Computed values

When Sr2MgBiSb (space group Cmc21) is calculated with r2SCAN+rVV10, the electrons per atom (filled shells, Bi 6s) is 1.8, the band centre from the valence band top (filled shells, Bi 6s) is -10.15 eV, the electrons per atom (filled shells, Bi 6p) is 4.9, the band centre from the valence band top (filled shells, Bi 6p) is -1.46 eV, the electrons per atom (filled shells, Sb 5s) is 1.8 and the band centre from the valence band top (filled shells, Sb 5s) is -8.57 eV.

We ran r2SCAN+rVV10 on KGaAl2I8 (potassium gallium aluminum iodide) (space group P-3) and found that its electrons per atom (filled shells, I 5p) is 5.3 and its band centre from the valence band top (filled shells, I 5p) is -1.99 eV.

When Sc6Bi3As2Te (space group C2/m) is calculated with DFT-r2SCAN, the electrons per atom (filled shells, Sc 3d) is 1.8, the band centre from the Fermi level (filled shells, Sc 3d) is -2.57 eV, the electrons per atom (filled shells, Bi 6s) is 1.7, the band centre from the Fermi level (filled shells, Bi 6s) is -11.16 eV, the electrons per atom (filled shells, Bi 6p) is 4.0 and the band centre from the Fermi level (filled shells, Bi 6p) is -2.62 eV.

When Y2ZnTe4 (yttrium zinc telluride) (space group Pnma) is calculated with r2SCAN+rVV10, the electrons per atom (filled shells, Y 4d) is 1.8, the electrons per atom (filled shells, Zn 3d) is 10, the band centre from the valence band top (filled shells, Zn 3d) is -6.89 eV, the electrons per atom (filled shells, Te 5s) is 1.7, the band centre from the valence band top (filled shells, Te 5s) is -10.61 eV and the electrons per atom (filled shells, Te 5p) is 4.8.

When YZr5 intermetallic (space group Amm2) is calculated with DFT-r2SCAN, the electrons per atom (filled shells, Y 4d) is 2.2, the band centre from the Fermi level (filled shells, Y 4d) is -1.32 eV, the electrons per atom (filled shells, Zr 4d) is 3.1 and the band centre from the Fermi level (filled shells, Zr 4d) is -1.36 eV.

We ran DFT-r2SCAN on YAu4Ga2Al intermetallic (space group R-3m) and found that its electrons per atom (filled shells, Ga 4p) is 2.4, its band centre from the Fermi level (filled shells, Ga 4p) is -3.66 eV, its electrons per atom (filled shells, Al 3p) is 2.3 and its band centre from the Fermi level (filled shells, Al 3p) is -4.75 eV.

When Mg2Pd3Ag2 (space group R-3m) is calculated with DFT-r2SCAN, the electrons per atom (filled shells, Pd 4d) is 9.6, the band centre from the Fermi level (filled shells, Pd 4d) is -2.75 eV, the electrons per atom (filled shells, Ag 4d) is 9.9 and the band centre from the Fermi level (filled shells, Ag 4d) is -4.62 eV.

We ran r2SCAN+rVV10 on Tl2PtBr4Cl2 (space group C2/m) and found that its electrons per atom (filled shells, Tl 6s) is 2.0, its band centre from the valence band top (filled shells, Tl 6s) is -3.04 eV, its electrons per atom (filled shells, Tl 6p) is 0.8, its electrons per atom (filled shells, Pt 5d) is 8.2, its band centre from the valence band top (filled shells, Pt 5d) is -3.53 eV and its electrons per atom (filled shells, Br 4p) is 5.2.

When LaRh2Al3 intermetallic (space group Cmcm) is calculated with DFT-r2SCAN, the electrons per atom (filled shells, La 5d) is 2.1, the band centre from the Fermi level (filled shells, La 5d) is -2.13 eV, the electrons per atom (filled shells, La 4f) is 0.2, the band centre from the Fermi level (filled shells, La 4f) is -1.63 eV, the electrons per atom (filled shells, Rh 4d) is 8.5 and the band centre from the Fermi level (filled shells, Rh 4d) is -2.81 eV.

We ran DFT-r2SCAN on V4RuIr5 intermetallic (space group P4/mmm) and found that its electrons per atom (filled shells, V 3d) is 3.9, its band centre from the Fermi level (filled shells, V 3d) is -2.09 eV, its electrons per atom (filled shells, Ru 4d) is 7.2, its band centre from the Fermi level (filled shells, Ru 4d) is -3.25 eV, its electrons per atom (filled shells, Ir 5d) is 7.9 and its band centre from the Fermi level (filled shells, Ir 5d) is -3.60 eV.

When ScMnRh2 intermetallic (space group P4/mmm) is calculated with DFT-r2SCAN, the electrons per atom (filled shells, Sc 3d) is 1.8, the band centre from the Fermi level (filled shells, Sc 3d) is -2.35 eV, the electrons per atom (filled shells, Mn 3d) is 5.5, the band centre from the Fermi level (filled shells, Mn 3d) is -2.60 eV, the electrons per atom (filled shells, Rh 4d) is 8.5 and the band centre from the Fermi level (filled shells, Rh 4d) is -2.38 eV.

When Mn2GeC (space group P63/mmc) is calculated with DFT-r2SCAN, the electrons per atom (filled shells, Mn 3d) is 5.7, the band centre from the Fermi level (filled shells, Mn 3d) is -2.95 eV, the electrons per atom (filled shells, Ge 4s) is 1.5, the band centre from the Fermi level (filled shells, Ge 4s) is -9.37 eV, the electrons per atom (filled shells, Ge 4p) is 2.9 and the band centre from the Fermi level (filled shells, Ge 4p) is -4.27 eV.

We ran DFT-r2SCAN on Ga6Cr4Se15 (gallium chromium selenide) (space group Cm) and found that its electrons per atom (filled shells, Ga 4s) is 1.0, its band centre from the valence band top (filled shells, Ga 4s) is -7.70 eV, its electrons per atom (filled shells, Ga 4p) is 1.7, its electrons per atom (filled shells, Cr 3d) is 4.7, its band centre from the valence band top (filled shells, Cr 3d) is -2.28 eV and its electrons per atom (filled shells, Se 4p) is 4.5.

When Ca2FeH6 (calcium iron hydride) (space group Fm-3m) is calculated with DFT-r2SCAN, the electrons per atom (filled shells, Fe 3d) is 7.2, the band centre from the valence band top (filled shells, Fe 3d) is -0.60 eV, the electrons per atom (filled shells, H 1s) is 1.4 and the band centre from the valence band top (filled shells, H 1s) is -3.45 eV.

We ran DFT-r2SCAN on WAl6Ge (tungsten aluminum germanide) (space group Pm-3) and found that its electrons per atom (filled shells, Ge 4p) is 2.8 and its band centre from the Fermi level (filled shells, Ge 4p) is -3.90 eV.

We ran DFT-r2SCAN on MnCrVSe4 (manganese chromium vanadium selenide) (space group Cm) and found that its electrons per atom (filled shells, Mn 3d) is 5.3, its band centre from the Fermi level (filled shells, Mn 3d) is -3.62 eV, its electrons per atom (filled shells, Cr 3d) is 4.7, its band centre from the Fermi level (filled shells, Cr 3d) is -2.66 eV, its electrons per atom (filled shells, V 3d) is 3.7 and its band centre from the Fermi level (filled shells, V 3d) is -1.71 eV.

We ran DFT-r2SCAN on La5Cu4GaAl15 intermetallic (space group I4mm) and found that its electrons per atom (filled shells, La 5d) is 2.4, its band centre from the Fermi level (filled shells, La 5d) is -2.25 eV, its electrons per atom (filled shells, La 4f) is 0.1, its band centre from the Fermi level (filled shells, La 4f) is -1.71 eV, its electrons per atom (filled shells, Cu 3d) is 9.7 and its band centre from the Fermi level (filled shells, Cu 3d) is -3.67 eV.

We ran DFT-r2SCAN on LuIn3 intermetallic (space group Pm-3m) and found that its electrons per atom (filled shells, In 5p) is 2.0 and its band centre from the Fermi level (filled shells, In 5p) is -3.38 eV.

When NaReO4 (sodium rhenium oxide) (space group I41/a) is calculated with DFT-r2SCAN, the electrons per atom (filled shells, Re 5d) is 3.8, the band centre from the valence band top (filled shells, Re 5d) is -4.22 eV, the electrons per atom (filled shells, O 2p) is 4.7 and the band centre from the valence band top (filled shells, O 2p) is -2.00 eV.

When ScTi4Co5 intermetallic (space group P4/mmm) is calculated with DFT-r2SCAN, the electrons per atom (filled shells, Sc 3d) is 2.0, the band centre from the Fermi level (filled shells, Sc 3d) is -2.06 eV, the electrons per atom (filled shells, Ti 3d) is 2.9, the band centre from the Fermi level (filled shells, Ti 3d) is -2.35 eV, the electrons per atom (filled shells, Co 3d) is 7.8 and the band centre from the Fermi level (filled shells, Co 3d) is -2.51 eV.

When La2RuPt3Al4 intermetallic (space group P-4m2) is calculated with DFT-r2SCAN, the electrons per atom (filled shells, La 5d) is 2.0, the band centre from the Fermi level (filled shells, La 5d) is -2.73 eV, the electrons per atom (filled shells, La 4f) is 0.2, the band centre from the Fermi level (filled shells, La 4f) is -2.06 eV, the electrons per atom (filled shells, Ru 4d) is 7.6 and the band centre from the Fermi level (filled shells, Ru 4d) is -1.99 eV.

We ran r2SCAN+rVV10 on C15H19NO2 (space group P-1) and found that its electrons per atom (filled shells, C 2p) is 2.8, its band centre from the valence band top (filled shells, C 2p) is -4.45 eV, its electrons per atom (filled shells, H 1s) is 0.7, its band centre from the valence band top (filled shells, H 1s) is -4.93 eV, its electrons per atom (filled shells, O 2p) is 4.5 and its band centre from the valence band top (filled shells, O 2p) is -3.10 eV.

We ran DFT-r2SCAN on ZrCu7Ga5 (space group Imm2) and found that its electrons per atom (filled shells, Ga 4p) is 2.5 and its band centre from the Fermi level (filled shells, Ga 4p) is -3.91 eV.

We ran DFT-r2SCAN on Ca2CePaP4 (space group P2/m) and found that its electrons per atom (filled shells, Ce 5d) is 2.1, its electrons per atom (filled shells, Ce 4f) is 1.2, its band centre from the Fermi level (filled shells, Ce 4f) is -0.38 eV, its electrons per atom (filled shells, Pa 6d) is 2.9, its electrons per atom (filled shells, Pa 5f) is 1.6 and its band centre from the Fermi level (filled shells, Pa 5f) is -1.79 eV.